DFT results

formula, case, theory, remark, "coverage-induced shift of the transition-state energy from its clean-surface value, both relative to the gas phase [eV]"
conversion of adsorbed Ru(acac)3 into adsorbed Ru(CH3C(O)CHC(CH2)O)(acac)2 plus adsorbed H on Ru(0001) covered beforehand with 15.7 Zn per nm², "1.59 nm² cell, acac: acetylacetonate", optB88-vdW//rev-vdW-DF2, the same calculation in rev-vdW-DF2 missed its lab check on clean surfaces' barriers; it binds differently on the clean surface, 3.55